DFT results

Formula & Space group & Case & Functional & Seebeck coefficient at 300 K (doping 1e+18 per cm³) [μV/K] & Seebeck coefficient at 300 K (doping 1e+19 per cm³) [μV/K] & Seebeck coefficient at 300 K (doping 1e+20 per cm³) [μV/K] & Seebeck coefficient at 300 K (doping 1e+21 per cm³) [μV/K] \\
\hline
SrYCuSe3 & Cmcm & holes & HSE06+SOC & 449 & 262 & 125 & 37 \\
Ge2SeS3 & Cm & electrons & r2SCAN+SOC & -428 & -236 & -82 & -32 \\